thermal ALD of Mo2N on Mo/N-terminated β-Mo2N(001) from MoCl5, then H2, then NH3 (doses: 10 Pa for 2 s then 100 Pa for 10 s then 100 Pa for 10 s, with 5 s purges) was studied in a mean-field microkinetic model on optB88-vdW//rev-vdW-DF2 (worse than guessing on published processes) (remark: this model missed its lab check; the model lacks some of a nitride's states, so a lack of growth may be false; saturation is unsure, as dense layers rebuild the surface; no growth of Mo2N; that may be false, as this functional puts deposition too far uphill), where its net growth per cycle (GPC) of Mo at 200 °C equals 0.00 atoms/nm², its net growth per cycle (GPC) of N at 200 °C equals 0.00 atoms/nm², its net growth per cycle (GPC) of Mo at 300 °C equals 0.00 atoms/nm², its net growth per cycle (GPC) of N at 300 °C equals 0.00 atoms/nm², its net growth per cycle (GPC) of Mo at 400 °C equals 0.00 atoms/nm² and its net growth per cycle (GPC) of N at 400 °C equals 0.00 atoms/nm².
Within a mean-field microkinetic model on RPBE//rev-vdW-DF2 (worse than guessing on published processes), thermal ALD of Mo on Mo(111) from Mo(CO)6, then N2H4 (doses: 10 Pa for 2 s then 100 Pa for 10 s, with 5 s purges) (remark: this model missed its lab check; the model has no sink for the precursor's carbon, so any that stays limits growth; saturation is unsure, as dense layers rebuild the surface; unlimited, CVD-like growth from an endless supply of gas, with solid C favoured) is found to have a net growth per cycle (GPC) of Mo at 300 °C of 35 atoms/nm².
AB-type thermal ALD of MoSi2 on silicon-terminated hexagonal MoSi2(10-11) (A = MoF5, B = SiH2I2) (doses: 10 Pa for 2 s then 100 Pa for 10 s, with 5 s purges) was studied in a mean-field microkinetic model on optB88-vdW//rev-vdW-DF2 (worse than guessing on published processes) (remark: this model missed its lab check; some by-products' volatility is assumed; saturation is unsure, as dense layers rebuild the surface; self-limited growth, off the film's composition; the amount may depend on the film's assumed reach), where its net growth per cycle (GPC) of Mo at 300 °C equals 1.1 atoms/nm² and its net growth per cycle (GPC) of Si at 300 °C equals 0.35 atoms/nm².